DFT results

r2SCAN meta-GGA predicts that an In atom (bonded to 5 O; to 6 O without the defect; 2.31 Å from the defect) at an O vacancy (charge +2; the missing O was bonded to 2 In, 1 Ga and 1 Zn; nearest metals Zn at 1.9 Å, Ga at 2.0 Å, In at 2.3 Å, In at 3.1 Å and In at 3.6 Å) in amorphous InGaZnO4 of low density (5.24 g/cm³) (remark: not checked against measurements; a learned potential made the glass; includes a lasting rearrangement of the glass; without the cell's charged background, about 0.2 eV higher per unit of positive charge; with the core hole its sign may differ) has an In 1s XPS binding energy shift (initial-state approximation) referenced to the mean of all In sites in the defect-free film of 0.43 eV and a ΔE$_B$(In 1s, initial state) with respect to the same site in the defect-free cell of 0.01 eV.